Calculated properties

monoclinic AlLi₂TeI₃ (Cm) by r²SCAN+rVV10 → E_f -1.01 eV/atom